Computed values

At the r²SCAN level, Co₄ZnGa₃ (110) (P4/mmm) (4.0 Å film) (remark: doubtful) shows a surface energy of 1.4 J/m².

At the HSE06 level, iridium diphosphide (010) (P2₁/c) (5.8 Å film) (remark: doubtful: it includes the strain energy of another functional's geometry) shows a surface energy of 1.8 J/m².

At the r2SCAN+D3(BJ) level, PdZnF₆ (112̄0) (R3̄) (10.0 Å film) shows a surface energy of 0.9 J/m².

At the PET-OMat-S (machine-learned potential) level, AuBiTe (001) (P2₁3) (3.4 Å film) shows a surface energy of 0.2 J/m².

At the r2SCAN+rVV10 level, FeZn (110) (P4/mmm) (10.7 Å film) (remark: doubtful: it includes the strain energy of another functional's geometry) shows a surface energy of 2.1 J/m².

According to LAK, the (001) surface of K2TlBr3 (Immm) (13.9 Å film) (remark: doubtful: it includes the strain energy of another functional's geometry) has a surface energy of 0.3 J/m².

According to HISS, SnSi₈C (112̄0) (R3m) (5.6 Å film) (remark: doubtful: it includes the strain energy of another functional's geometry) has a surface energy of 1.0 J/m².

According to PBEsol, the (11-20) surface of LaAuZnAs2 (P3m1) (6.5 Å film) has a surface energy of 0.8 J/m².

According to PBEsol, Mn₃Ge (0001) (P6₃/mmc) (6.2 Å film) (remark: doubtful) has a surface energy of 1.9 J/m².

At the r²SCAN level, the (11-20) surface of CuInS2 (R3m) (5.8 Å film) shows a surface energy of 0.5 J/m².

According to PBEsol, MgZn2-type GdOs₂ (101̄0) (9.1 Å film) has a surface energy of 2.3 J/m².

According to MACE-MPA-0 (machine-learned potential), ordered AlAs₀.₂₅Sb₀.₇₅ (112̄0) (P3m1) (4.3 Å film) has a surface energy of 0.4 J/m².